Simulation summary

[harmonic transition-state theory on r2SCAN+rVV10//rev-vdW-DF2] reaction MoCp(CO)(NO)* → MoCp(CO)* + NO* on Mo(111) (remark: the same calculation in rev-vdW-DF2 missed its lab check on barriers; the saddle has no imaginary mode on a rigid slab): log10(k1/s⁻¹), forward step, T = 200 °C = 10.8, log10(k1/s⁻¹), forward step, T = 300 °C = 11.0, log10(k1/s⁻¹), forward step, T = 400 °C = 11.2, 300 °C reverse rate constant per site at unit coverages, log10(k/s⁻¹) = 9.7
[harmonic transition-state theory on rev-vdW-DF2] reaction Ti(N(CH3)2)2(Cp)* → Ti(N(CH3)2)(Cp)* + N(CH3)2* on Al-terminated Al3Ti(110) (remark: this method missed its lab check on barriers): log10(k1/s⁻¹), forward step, T = 200 °C = 7.8, log10(k1/s⁻¹), forward step, T = 300 °C = 8.8, log10(k1/s⁻¹), forward step, T = 400 °C = 9.5, 300 °C reverse rate constant per site at unit coverages, log10(k/s⁻¹) = 3.6
[harmonic transition-state theory on RPBE//rev-vdW-DF2] the reaction IrCp(CO)2* + H* → Ir(CO)2* + CpH* on Ir(211) (remark: a pose with a barely broken bond is lower; the saddle is only one stage's, and another may be higher; DFT didn't follow the whole path): lg(kf/s⁻¹) at 200 °C, site-normalised, unit coverages = 4.4, lg(kf/s⁻¹) at 300 °C, site-normalised, unit coverages = 6.0, lg(kf/s⁻¹) at 400 °C, site-normalised, unit coverages = 7.1
[harmonic transition-state theory on RPBE//rev-vdW-DF2] the reaction CCHCO* → CHC* + CO* on Co(0001): log10(k1/s⁻¹), forward step, T = 200 °C = 9.1, log10(k1/s⁻¹), forward step, T = 300 °C = 9.9, log10(k1/s⁻¹), forward step, T = 400 °C = 10.5, 300 °C reverse rate constant per site at unit coverages, log10(k/s⁻¹) = 0.6
[harmonic transition-state theory on rev-vdW-DF2] the reaction Ti(N(CH3)2)2Cp(NH)* → Ti(N(CH3)2)2(Cp)* + NH* on N/Ti-terminated TiN(100) (remark: this method missed its lab check on barriers; only an estimate, as no saddle converged): log10(k1/s⁻¹), forward step, T = 200 °C = -6.7, log10(k1/s⁻¹), forward step, T = 300 °C = -3.3, log10(k1/s⁻¹), forward step, T = 400 °C = -1.0, 300 °C reverse rate constant per site at unit coverages, log10(k/s⁻¹) = 3.5
[harmonic transition-state theory on rev-vdW-DF2] dissociation of adsorbed cyclo[C(CH(CH3)2)CH2CH2CH(CH3)CHCH] into cyclo[C(CH(CH3)2)CH2CH2C(CH3)CHCH]* and H* on Ru(0001) (remark: this method missed its lab check on barriers): log10(k1/s⁻¹), forward step, T = 200 °C = 7.8, log10(k1/s⁻¹), forward step, T = 300 °C = 8.9, log10(k1/s⁻¹), forward step, T = 400 °C = 9.6, 300 °C reverse rate constant per site at unit coverages, log10(k/s⁻¹) = 6.3
[harmonic transition-state theory on rev-vdW-DF2] reaction SiHCH3* → CH3* + SiH* on Si-terminated PtSi(011) (axes b < a < c) (remark: this method missed its lab check on barriers; a stray imaginary mode, so a lower structure may lie near): log10(k1/s⁻¹), forward step, T = 200 °C = 2.3, log10(k1/s⁻¹), forward step, T = 300 °C = 4.1, log10(k1/s⁻¹), forward step, T = 400 °C = 5.4, 300 °C reverse rate constant per site at unit coverages, log10(k/s⁻¹) = 0.0
[harmonic transition-state theory on r2SCAN+rVV10//rev-vdW-DF2] reaction Rh(cod)(Cp)* → Rh(cyclo[CH2CH2CHCHCH2CHCHCH])(Cp)* + H* on Rh(111), cod: 1,5-cyclooctadiene (remark: the same calculation in rev-vdW-DF2 missed its lab check on barriers; the slab's lower magnetic state isn't used): log10(k1/s⁻¹), forward step, T = 200 °C = 5.2, log10(k1/s⁻¹), forward step, T = 300 °C = 6.6, log10(k1/s⁻¹), forward step, T = 400 °C = 7.6, log10 of the reactive uptake coefficient per gas-surface collision at T = 300 °C = 0.0
[harmonic transition-state theory on r2SCAN+rVV10//rev-vdW-DF2] SiHBr* → SiH* + Br* on the Si-terminated Mo3Si(110) surface (remark: the same calculation in rev-vdW-DF2 missed its lab check on barriers): log10(k1/s⁻¹), forward step, T = 200 °C = 9.3, log10(k1/s⁻¹), forward step, T = 300 °C = 10.0, log10(k1/s⁻¹), forward step, T = 400 °C = 10.5, 300 °C reverse rate constant per site at unit coverages, log10(k/s⁻¹) = 9.1
[harmonic transition-state theory on rev-vdW-DF2] CH2NH(a) → CH2N(a) + H(a) on the Si-terminated (111) face of TiSi2, Strukturbericht C54 (remark: this method missed its lab check on barriers): log10(k1/s⁻¹), forward step, T = 200 °C = 1.6, log10(k1/s⁻¹), forward step, T = 300 °C = 3.6, log10(k1/s⁻¹), forward step, T = 400 °C = 5.1, 300 °C reverse rate constant per site at unit coverages, log10(k/s⁻¹) = 4.7, log10 of the reactive uptake coefficient per gas-surface collision at T = 300 °C = -0.1
[harmonic transition-state theory on RPBE//rev-vdW-DF2] fragmentation of adsorbed CH3CC into CH3 and C2 adspecies on Al-terminated RuAl(100): log10(k1/s⁻¹), forward step, T = 200 °C = -0.3, log10(k1/s⁻¹), forward step, T = 300 °C = 2.0, log10(k1/s⁻¹), forward step, T = 400 °C = 3.7, 300 °C reverse rate constant per site at unit coverages, log10(k/s⁻¹) = 2.9
[harmonic transition-state theory on RPBE//rev-vdW-DF2] dissociation of adsorbed SiHN(CH3)2 into adsorbed SiN(CH3)2 and H on the Ni/Si-terminated NiSi(111) surface: log10(k1/s⁻¹), forward step, T = 200 °C = 7.3, log10(k1/s⁻¹), forward step, T = 300 °C = 8.4, log10(k1/s⁻¹), forward step, T = 400 °C = 9.2, 300 °C reverse rate constant per site at unit coverages, log10(k/s⁻¹) = 4.3
[harmonic transition-state theory on optB88-vdW//rev-vdW-DF2] reaction Co(tmeda)* → Co* + tmeda* on Si-terminated CoSi2(111), tmeda: tetramethylethylenediamine (remark: the same calculation in rev-vdW-DF2 missed its lab check on barriers): log10(k1/s⁻¹), forward step, T = 200 °C = 6.7, log10(k1/s⁻¹), forward step, T = 300 °C = 7.8, log10(k1/s⁻¹), forward step, T = 400 °C = 8.6, 300 °C reverse rate constant per site at unit coverages, log10(k/s⁻¹) = 9.5
[harmonic transition-state theory on optB88-vdW//rev-vdW-DF2] reaction H2* → 2 H* on Si-terminated HfSi(210) (axes b < c < a) (remark: the same calculation in rev-vdW-DF2 missed its lab check on barriers): log10(k1/s⁻¹), forward step, T = 200 °C = 7.1, log10(k1/s⁻¹), forward step, T = 300 °C = 8.0, log10(k1/s⁻¹), forward step, T = 400 °C = 8.7, 300 °C reverse rate constant per site at unit coverages, log10(k/s⁻¹) = 7.8, log10 of the reactive uptake coefficient per gas-surface collision at T = 300 °C = -3.7
[harmonic transition-state theory on RPBE//rev-vdW-DF2] CH3CHCHC(ads) → CH3CCHC(ads) + H(ads) on the Ni(111) surface: log10(k1/s⁻¹), forward step, T = 200 °C = 7.2, log10(k1/s⁻¹), forward step, T = 300 °C = 8.3, log10(k1/s⁻¹), forward step, T = 400 °C = 9.1, 300 °C reverse rate constant per site at unit coverages, log10(k/s⁻¹) = 8.9
[harmonic transition-state theory on optB88-vdW//rev-vdW-DF2] the reaction Al(N(CH3)2)2(Cp)* → Al(N(CH3)2)(Cp)* + N(CH3)2* on Al/Co-terminated CoAl(110) (remark: the same calculation in rev-vdW-DF2 missed its lab check on barriers; the program warned about an electronic state): log10(k1/s⁻¹), forward step, T = 200 °C = 6.2, log10(k1/s⁻¹), forward step, T = 300 °C = 7.5, log10(k1/s⁻¹), forward step, T = 400 °C = 8.4
[harmonic transition-state theory on r2SCAN+rVV10//rev-vdW-DF2] reaction BCl* + H* → HCl* + B* on W(110) (remark: the same calculation in rev-vdW-DF2 missed its lab check on barriers; the path may rise further; only an estimate, as no saddle converged): lg(kf/s⁻¹) at 200 °C, site-normalised, unit coverages = -6.3, lg(kf/s⁻¹) at 300 °C, site-normalised, unit coverages = -2.7, lg(kf/s⁻¹) at 400 °C, site-normalised, unit coverages = -0.1
[harmonic transition-state theory on RPBE//rev-vdW-DF2] reaction NbCp(CO)2* → NbCp(CO)* + CO* on Si-terminated NbSi2(10-12) (remark: the surface itself rearranges): log10(k1/s⁻¹), forward step, T = 200 °C = 7.4, log10(k1/s⁻¹), forward step, T = 300 °C = 8.3, log10(k1/s⁻¹), forward step, T = 400 °C = 9.0, 300 °C reverse rate constant per site at unit coverages, log10(k/s⁻¹) = 3.4
[harmonic transition-state theory on RPBE//rev-vdW-DF2] the reaction N2* → 2 N* on Si-terminated ZrSi2(021) (axes c < a < b): log10(k1/s⁻¹), forward step, T = 200 °C = -2.9, log10(k1/s⁻¹), forward step, T = 300 °C = -0.4, log10(k1/s⁻¹), forward step, T = 400 °C = 1.4, 300 °C reverse rate constant per site at unit coverages, log10(k/s⁻¹) = -12.4, log10 of the reactive uptake coefficient per gas-surface collision at T = 300 °C = -16.3
[harmonic transition-state theory on r2SCAN+rVV10//rev-vdW-DF2] reaction MoOCl4* + Si* → MoOCl3* + SiCl* on Si-terminated tetragonal MoSi2(112) precovered with 16.9 Si per nm², slab cell with a surface area of 1.24 nm² (remark: the same calculation in rev-vdW-DF2 missed its lab check on clean surfaces' barriers; the surface itself rearranges; the layer rearranges into a lower form than its reference; the layer has a lower arrangement that the search missed; the barrier may be too high, as the path starts above the reactants' lowest state; the barrier may be too low, as DFT didn't follow the whole path; DFT didn't follow the whole path; may be too fast, as any rise to the separated fragments isn't counted): lg(kf/s⁻¹) at 200 °C, site-normalised, unit coverages = -0.1, lg(kf/s⁻¹) at 300 °C, site-normalised, unit coverages = 2.2, lg(kf/s⁻¹) at 400 °C, site-normalised, unit coverages = 3.7
[harmonic transition-state theory on r2SCAN+rVV10//rev-vdW-DF2] reaction MoH* → Mo* + H* on Mo/N-terminated β-Mo2N(001) (remark: the same calculation in rev-vdW-DF2 missed its lab check on barriers): log10(k1/s⁻¹), forward step, T = 200 °C = 9.4, log10(k1/s⁻¹), forward step, T = 300 °C = 10.1, log10(k1/s⁻¹), forward step, T = 400 °C = 10.6, 300 °C reverse rate constant per site at unit coverages, log10(k/s⁻¹) = 12.0
[harmonic transition-state theory on optB88-vdW//rev-vdW-DF2] reaction TiCpCl3* + Al(CH3)3* → Al(CH3)3Cl* + TiCpCl2* on Al-terminated γ-TiAl(110) (remark: the same calculation in rev-vdW-DF2 missed its lab check on barriers; only an estimate, as no saddle converged): lg(kf/s⁻¹) at 200 °C, site-normalised, unit coverages = 7.7, lg(kf/s⁻¹) at 300 °C, site-normalised, unit coverages = 8.3, lg(kf/s⁻¹) at 400 °C, site-normalised, unit coverages = 8.7, 300 °C reverse rate constant per site at unit coverages, log10(k/s⁻¹) = 3.4
[harmonic transition-state theory on RPBE//rev-vdW-DF2] reaction SiCl* → Cl* + Si* on Ru/Si-terminated CsCl-type RuSi(110): log10(k1/s⁻¹), forward step, T = 200 °C = 1.4, log10(k1/s⁻¹), forward step, T = 300 °C = 3.4, log10(k1/s⁻¹), forward step, T = 400 °C = 4.7, 300 °C reverse rate constant per site at unit coverages, log10(k/s⁻¹) = 11.8
[harmonic transition-state theory on RPBE//rev-vdW-DF2] C2H2* dissociation to 2 CH* on the Hf/N termination of HfN(100) (remark: the program warned about an electronic state): log10(k1/s⁻¹), forward step, T = 200 °C = -18.4, log10(k1/s⁻¹), forward step, T = 300 °C = -13.0, log10(k1/s⁻¹), forward step, T = 400 °C = -9.2, 300 °C reverse rate constant per site at unit coverages, log10(k/s⁻¹) = 4.5, log10 of the reactive uptake coefficient per gas-surface collision at T = 300 °C = -16.9
[harmonic transition-state theory on optB88-vdW//rev-vdW-DF2] dissociation of adsorbed CoCl2 into adsorbed CoCl and Cl on the Co/Si-terminated CoSi(100) surface (remark: the same calculation in rev-vdW-DF2 missed its lab check on barriers): log10(k1/s⁻¹), forward step, T = 200 °C = 6.2, log10(k1/s⁻¹), forward step, T = 300 °C = 7.4, log10(k1/s⁻¹), forward step, T = 400 °C = 8.2, 300 °C reverse rate constant per site at unit coverages, log10(k/s⁻¹) = 10.9, log10 of the reactive uptake coefficient per gas-surface collision at T = 300 °C = 0.0
[harmonic transition-state theory on rev-vdW-DF2] SiClCH2CHCH2* → CH2CHCH2* + SiCl* reaction on silicon-terminated MnP-type RhSi(011) (axes b < a < c) (remark: this method missed its lab check on barriers): log10(k1/s⁻¹), forward step, T = 200 °C = 6.1, log10(k1/s⁻¹), forward step, T = 300 °C = 7.5, log10(k1/s⁻¹), forward step, T = 400 °C = 8.5, 300 °C reverse rate constant per site at unit coverages, log10(k/s⁻¹) = 8.5
[harmonic transition-state theory on RPBE//rev-vdW-DF2] cyclo[CH2CHCHCHCHCH]* → C6H6* + H* on Cu(111): log10(k1/s⁻¹), forward step, T = 200 °C = 11.5, log10(k1/s⁻¹), forward step, T = 300 °C = 12.0, log10(k1/s⁻¹), forward step, T = 400 °C = 12.3, 300 °C reverse rate constant per site at unit coverages, log10(k/s⁻¹) = 2.2
[harmonic transition-state theory on RPBE//rev-vdW-DF2] dissociation of adsorbed CH3NC into adsorbed CH2NC and H on the Al/Ir-terminated IrAl(110) surface: log10(k1/s⁻¹), forward step, T = 200 °C = -2.4, log10(k1/s⁻¹), forward step, T = 300 °C = 0.0, log10(k1/s⁻¹), forward step, T = 400 °C = 1.7, 300 °C reverse rate constant per site at unit coverages, log10(k/s⁻¹) = 7.1
[harmonic transition-state theory on RPBE//rev-vdW-DF2] the reaction Cu(acac)2* → Cu(CH3C(O)CHC(CH2)O)(acac)* + H* on Al-terminated θ-CuAl2(001) precovered with 5.5 CH3 per nm², 1.83 nm² cell, acac: acetylacetonate (remark: a bond is so stretched that an adsorbate may be little more than its pieces; the layer rearranges into a higher form than its reference, and a lower one may exist; the surface itself rearranges; may be too fast, as any rise to the separated fragments isn't counted; the reactant is unbound in this method, so this means little): log10(k1/s⁻¹), forward step, T = 200 °C = 2.4, log10(k1/s⁻¹), forward step, T = 300 °C = 4.2, log10(k1/s⁻¹), forward step, T = 400 °C = 5.5
[harmonic transition-state theory on optB88-vdW//rev-vdW-DF2] reaction Al(C2H5)3* + TaCl5* → Al(C2H5)3Cl* + TaCl4* on the Al-terminated Al3Ta(110) surface (remark: the same calculation in rev-vdW-DF2 missed its lab check on barriers; the program warned about an electronic state; close to its periodic image, so may depend on the cell's size; a lower path, on which other bonds change too, may exist; a much lower path may exist; no saddle was found on the path; further bonds break past the saddle): lg(kf/s⁻¹) at 200 °C, site-normalised, unit coverages = -3.0, lg(kf/s⁻¹) at 300 °C, site-normalised, unit coverages = -0.1, lg(kf/s⁻¹) at 400 °C, site-normalised, unit coverages = 2.0, 300 °C reverse rate constant per site at unit coverages, log10(k/s⁻¹) = -8.7
[harmonic transition-state theory on r2SCAN+rVV10//rev-vdW-DF2] the reaction Ni(Me-amd)* → Ni(CH3NC(CH3)NCH2)* + H* on Al/Ni-terminated NiAl(110), Me-amd: N,N'-dimethylacetamidinate (remark: the same calculation in rev-vdW-DF2 missed its lab check on barriers): log10(k1/s⁻¹), forward step, T = 200 °C = 3.2, log10(k1/s⁻¹), forward step, T = 300 °C = 4.9, log10(k1/s⁻¹), forward step, T = 400 °C = 6.1, 300 °C reverse rate constant per site at unit coverages, log10(k/s⁻¹) = 6.0
[harmonic transition-state theory on RPBE//rev-vdW-DF2] SiHI(ads) → SiI(ads) + H(ads) on TiSi(210) (Si termination, b < c < a setting): log10(k1/s⁻¹), forward step, T = 200 °C = 9.4, log10(k1/s⁻¹), forward step, T = 300 °C = 10.1, log10(k1/s⁻¹), forward step, T = 400 °C = 10.6, 300 °C reverse rate constant per site at unit coverages, log10(k/s⁻¹) = 12.2